Calculated properties

Compound; Theory; Result; lab value
zinc-blende GaSb; r2SCAN; "Poisson's ratio νH in the Hill approximation 0.247; Vickers hardness (empirical model) 4.811 GPa; aggregate compressional wave velocity VP 4.150 km s⁻¹; transverse elastic wave velocity in the polycrystal 2.404 km s⁻¹; elastic-constant Debye temperature TD 259.0 K"; Poisson's ratio = 0.31 (zincblende), Knoop hardness = 450 kgf/mm² (300 K), longitudinal speed of sound = 4.3 km/s, transverse speed of sound = 2.52 km/s, Debye temperature = 269 K
B3 TiC; r2SCAN; "Poisson's ratio νH in the Hill approximation 0.376; aggregate compressional wave velocity VP 7.884 km s⁻¹; transverse elastic wave velocity in the polycrystal 3.515 km s⁻¹; elastic-constant Debye temperature TD 500.1 K"; TiC (Fm-3m): Poisson's ratio = 0.191, longitudinal speed of sound = 10.09 km/s (ceramic, 96% dense, pulse-echo ultrasonic), transverse speed of sound = 6.1 km/s (ceramic, 96% dense, pulse-echo ultrasonic), Debye temperature = 940 K (from elastic constants)